Simulation summary

DFT (PBE) run on CdTe (I4/mmm) finished: net spin moment = 0.00 Bohr magnetons per atom
r2SCAN meta-GGA run on Ag3F4 (P21/c) finished: heat of formation = -1.23 eV per atom
r2SCAN meta-GGA run on TlLaMg2O5 (Cmcm) finished: mean atomic volume = 12.6 A^3/atom
DFT (PBE) run on PdO2 (Pnma) finished: mean atomic volume = 11.4 A^3/atom
r²SCAN+rVV10 run on LiOH·H2O (Ama2) finished: net spin moment = 0.00 Bohr magnetons per atom
DFT (PBE) run on ZrV2H2 (I-4) finished: calculated density = 5.90 g/cm3, formation energy ΔE_cp relative to the most competing phases = 63 meV/atom, atomization energy per atom = 4.58 eV per atom, Fermi-level density of states = 0.38 per eV per atom
r²SCAN+U+rVV10 run on MgMnCl4 (R-3m) finished: calculated density = 2.72 g/cm3, formation energy ΔE_cp relative to the most competing phases = 1 meV/atom
r2SCAN meta-GGA run on Ba2Rh9In7 (P6mm), without spin polarization finished: heat of formation = -0.43 eV per atom
HSE06 hybrid DFT run on Cs2PdCl4 (P4/mmm) finished: calculated min. direct gap = 3.43 eV, calculated density = 3.15 g/cm3, formation energy ΔE_cp relative to the most competing phases = -37 meV/atom; vs expt.: density = 3.39 g/cm³ (tetragonal)
r2SCAN meta-GGA run on Ti2InB2 (P-6m2) finished: bulk elastic modulus = 156 GPa
DFT (PBE) run on GdCu2In (Fm-3m) finished: site magnetic moment (max.) = 6.98 μB, saturation magnetization = 0.00 T, magnitude of the spin polarization at the Fermi level = 0.0 %, FM stabilisation energy against the most favourable competing order = -6 meV per magnetic atom
r²SCAN+D4 run on SCl4F2 (I-4) finished: mean atomic volume = 23.9 A^3/atom
r2SCAN meta-GGA run on MnAuZn2 (Fm-3m) finished: mean atomic volume = 14.9 A^3/atom
GW (G0W0@r²SCAN) run on Ba2ZrS4 (I4/mmm) finished: calculated energy band gap = 1.77 eV
r²SCAN+rVV10 run on cubic Cs2ZrI6 finished: heat of formation = -1.47 eV per atom
r2SCAN meta-GGA run on TiVP (P-62m) finished: calculated density = 5.26 g/cm3, formation energy ΔE_cp relative to the most competing phases = 69 meV/atom, atomization energy per atom = 5.36 eV per atom, Fermi-level density of states = 0.31 per eV per atom